Simulation summary

## Sn3GeO8 [Cmmm], neutral Sn vacancy (site 1 of 2), 48-atom cell, from the pure elements
MACE-MPA-0 (machine-learned potential) results
formation energy: 10.66 eV

## Ba₂BiTaO₆ [R3̄], V_Ba×, pure-element reservoirs, 40-atom supercell
SevenNet-l3i5 (machine-learned potential) results
formation energy: 5.89 eV

## MnS [I-4m2], neutral Mn vacancy, under +2% of biaxial strain in the (001) plane, 32-atom cell, Mn-rich
DFT (PBE) results
formation energy: 2.39 eV

## B₂CS [R3m], Hᵢ×, pure-element reservoirs, 28-atom supercell
DFT (PBE) results
remark: doubtful: it includes the strain energy of another functional's geometry
formation energy: 1.48 eV